DFT results

Compound & Symmetry & System & Theory & Remark & Formation energy [eV per atom] & experiment \\
\hline
YInO$_{2}$ & R-3m & - & RPA@r²SCAN & - & -1.86 & - \\
AlZn$_{5}$Ag$_{2}$ & I4/mmm & - & HSE06 hybrid DFT & doubtful: it includes the strain energy of another functional's geometry & 0.02 & - \\
MgCd2Zn2O5 & Imm2 & - & MACE-MPA-0+D3(BJ) (machine-learned potential) & - & -1.64 & - \\
GeO$_{2}$ (germanium(IV) oxide) & I4/m & - & DFT-LDA & doubtful: it includes the strain energy of another functional's geometry & -2.01 & GeO2 (phase not stated): formation enthalpy = -580 kJ/mol (298 K) \\
Al$_{2}$BaTe$_{4}$ & Cccm & - & HSE06 hybrid DFT & - & -1.08 & - \\
AgAuCaSiGe & C222$_{1}$ & - & vdW-DF2 & - & -0.28 & - \\
CaSr$_{2}$Ba$_{2}$O$_{5}$ & Cm & - & r2SCAN meta-GGA & - & -2.88 & - \\
Sc$_{2}$SeO & R-3m & - & DFT (PBEsol) & - & -2.24 & - \\
Ga2STe2 & Imm2 & - & SCAN & - & -0.46 & - \\
ZnAg$_{2}$Br$_{4}$ & I-4 & - & LAK & doubtful: it includes the strain energy of another functional's geometry & -0.95 & - \\
LuYCs$_{2}$S$_{4}$ & P-3m1 & - & DFT (PBEsol) & - & -1.89 & - \\
Cr3Si-type RhNb$_{3}$ & - & - & DFT (PBEsol) & - & -0.28 & - \\
TaSi$_{4}$C$_{5}$ & Cm & - & DFT-LDA & doubtful: it includes the strain energy of another functional's geometry & 0.59 & - \\
NiSi (nickel monosilicide) & Immm & - & DFT-LDA & - & -0.42 & NiSi (Pnma): formation enthalpy = -20.6 kcal/mol (298 K) \\
AgCo$_{3}$NbTa & R3m & - & DFT-LDA & - & 0.08 & - \\
SnCaS$_{2}$ & P4/nmm & P21/m starting geometry & RPA@r²SCAN & doubtful: it includes the strain energy of another functional's geometry & -1.48 & - \\